| Compound | Symmetry | Case | Method | Remark | Result |
|---|---|---|---|---|---|
| ordered In0.6Ga0.4Sb | Cm | neutral oxygen interstitial defect, 30-atom simulation cell, with respect to the elemental phases | DFT-PBEsol | - | defect formation enthalpy ΔH_f -1.5 eV |
| ordered NiGa0.8Al0.2 | P4/mmm | - | MACE-MPA-0 (machine-learned potential) | - | ΔH_f -0.4 eV/atom |
| GdCuO3 | Pnma | (100) facet, 9.4 Å slab | DFT-PBEsol | - | electron work function 5.6 eV |
| wurtzite MgS | P63mc | (11-20) surface, 18.1 Å film | TASK | - | computed E_gap 5.9 eV |
| A15 V3Pd | Pm-3n | substitutional zinc on the vanadium site, sublattice concentration 1/24 | SevenNet-0 (machine-learned potential) | - | substitution energy E_sub -0.2 eV |
| CeAgPb | P63mc | - | DFT-PBEsol | - | volume per atom 25 Å^3/atom |
| G-phase Ti6Ni7Al16 | - | neutral nickel vacancy defect (site 2 of 2), 29-atom simulation cell, with respect to the elemental phases | DFT-r2SCAN | - | defect formation enthalpy ΔH_f 2.7 eV |
| V2AuS4 | Imm2 | (110) facet, 9.2 Å slab | rMS-RPBEl | doubtful: it includes the strain energy of another functional's geometry | E_surf 0.8 J m-2 |
| CsHg2GaSe4 | I222 | (001) surface, 13.7 Å film | DFT-HSE06 | - | mean distance to the closest neighbouring atom 2.607 Å; height difference between the highest and lowest nuclei in the film 12.71 Å; minimum atomic pair distance r_min 2.431 Å |
| ordered Sn0.125Ge0.625Si0.25 | Amm2 | substitutional arsenic on the silicon site, sublattice concentration 1/8 | DFT-PBEsol | doubtful | substitution energy E_sub 0.2 eV |
| Nb2VO6 | C2/m | - | DFT-PBEsol | - | net spin moment 0.3 μ_B/atom |
| cubic AlF3 | - | substitutional gallium on the aluminum site, sublattice concentration 1/16 | PET-OMat-S+D3(BJ) (machine-learned potential) | - | substitution energy E_sub 4.0 eV |
| Pb7S5SeTe | Cm | neutral sulfur vacancy defect (site 3 of 5), 42-atom simulation cell, with respect to the elemental phases | MACE-MPA-0 (machine-learned potential) | - | defect formation enthalpy ΔH_f 1.8 eV |
| ZnMoO4 | P2/c | (001) surface, 9.7 Å film | DFT-PBEsol | - | E_surf 0.8 J m-2 |
| Cs2AgAuCl2Br4 | I4/mmm | (100) facet, 7.5 Å slab | DFT-HSE06 | - | computed E_gap 2.2 eV |
| Cs2KI3 | P-3m1 | (11-20) facet, 7.9 Å slab | DFT-HSE06 | - | E_surf 0.2 J m-2 |